Simulation summary

Q: What does HSE give for monoclinic Lu1 O2 P2 Y1 Zn2 (P2/m, monoclinic) (remark: doubtful: it includes the strain energy of another functional's geometry)?
A: The excess enthalpy over a mechanical mixture of R-3m LuZnPO and R-3m YZnPO is 0.261 meV per atom.